RPBE on r2SCAN geometries predicts that Sn<sub>i</sub> in Si<sub>2</sub>Ti (#63) (remark: not checked against measurements; it pushes an atom of Si off its site) has a solution energy (against bulk Sn) of 5.64 eV. binary-encounter-Bethe (BEB) theory on G0W0 levels//ωB97X-D3(BJ) gives gaseous InBr3(NCMe) (name: (acetonitrile)tribromoindium) (remark: not checked against measurements) a total electron-impact ionization cross section at 100 eV of 22.3 Å², a total electron-impact ionization cross section at 200 eV of 17.3 Å², a total electron-impact ionization cross section at 500 eV of 10.1 Å² and a total electron-impact ionization cross section at 1000 eV of 6.11 Å². HSE06 gives V_O in a-In-Mg-Zn-O (In:Mg:Zn = 3:1:2) (per-site values, averaged) (remark: a learned potential made the glass; probably too shallow; leaves out levels buried in the valence band, so may be too shallow; some of its traps are shallow in r2SCAN, and may ionise in a larger cell) a filled Kohn-Sham defect level relative to the conduction band minimum (charge 0) of -1.04 eV. r2SCAN with HSE06 band edges predicts that Sb<sub>Se</sub> in MgSe<sub>4</sub>Zn<sub>3</sub> (#215) (atomically ordered alloy) (remark: a charge may not be stable; the host's gap may be too narrow; this method missed its lab check) has a transition level above valence band (+3/+1) of 0.23 eV and a transition level below conduction band (+3/+1) of 2.41 eV. harmonic transition-state theory on optB88-vdW//rev-vdW-DF2 gives the dissociation of Si<sub>3</sub>H<sub>8</sub>* into SiH<sub>3</sub>SiH<sub>2</sub>* and SiH<sub>3</sub>* on the Si-terminated CoSi<sub>2</sub>(111) slab precovered by CH<sub>2</sub>CHCH<sub>2</sub> at 6.3 per nm² (1.12 nm² of surface per periodic cell) (remark: the same calculation in rev-vdW-DF2 missed its lab check on clean surfaces' barriers; the surface itself rearranges; the search may have missed a lower arrangement of the layer; no saddle, and the path may rise further) a log10 of the forward rate constant in s⁻¹ (200 °C) of -15.6, a log10 of the forward rate constant in s⁻¹ (300 °C) of -10.3, a log10 of the forward rate constant in s⁻¹ (400 °C) of -6.7 and a log10 of the reaction probability per collision from the gas (300 °C, if the layer doesn't block it) of -21.2. HSE06 (relaxed in HSE06) predicts that V_O in a-In-Ga-Zn-O (In:Ga:Zn = 3:1:1) (28 potential electron traps sampled, Fermi level at the conduction band bottom) (remark: a learned potential made the glass; not checked against measurements) has a share of sites whose stable charge is +2 of 82 % and a share of sites whose stable charge is 0 of 18 %. r2SCAN ΔSCF predicts that the (C<sub>i</sub> + Sc<sub>Si</sub>) complex in 4H-CSi (4H polytype, charge -1, on the Si site with 4 C at 1.88 to 1.89 Å and the C site with 4 Si at 1.89 Å, atom: C with 1 C at 1.35 Å, 1 Si at 1.72 Å and 1 Sc at 2.10 Å, part of the defect) (remark: such values missed their lab check; less sure, as charge may have moved towards the hole) has a core-level C 1s binding-energy shift (relative to the mean over C's sites in the perfect crystal) of -0.38 eV and a final-state (screening) part of the C 1s shift (relative to the mean over C's sites in the perfect crystal) of -0.48 eV. detailed balance with unit sticking on optB88-vdW//rev-vdW-DF2 predicts that AlH(CH<sub>3</sub>)F(ads) on RuAl(110) with Al/Ru termination (remark: the same calculation in rev-vdW-DF2 missed its lab check on binding energies; some starts fell apart, so it may be short-lived) has a log10 of the desorption rate constant in s⁻¹ (200 °C) of -10.9, a log10 of the desorption rate constant in s⁻¹ (300 °C) of -6.0 and a log10 of the desorption rate constant in s⁻¹ (400 °C) of -2.6.